First-principles data

When GaO₁₂Rb₂Te₃ in R3̄m, rhombohedral is calculated with HSE06 hybrid DFT, the calculated minimum direct band gap is 0.30 eV.
When Cl₆GaTl₂Y in R3̄, rhombohedral is calculated with r²SCAN+rVV10, the mean Bader atomic volume of thallium is 33.8 Å^3, the mean Bader atomic volume of yttrium is 13.7 Å^3, the mean Bader atomic volume of gallium is 23.1 Å^3 and the mean Bader atomic volume of chlorine is 32.3 Å^3.
When Al₅Ni₆Zn in Cmmm, orthorhombic is calculated with r2SCAN meta-GGA, the reflectivity at 450 nm is 40 %, the reflectivity at 550 nm is 36 %, the reflectivity at 633 nm is 42 % and the reflectivity at 650 nm is 45 %.
We ran r²SCAN+U on CaNiO₈P₂Sr in P1̄, triclinic and found that its volume per atom is 12 Å³ per atom.